Simulation summary

LDA gives O6PbRaTe in P312, #149 (remark: doubtful) a directional harmonic mean hole mass ⟨1/m_h*⟩⁻¹ of 2.775 m_e.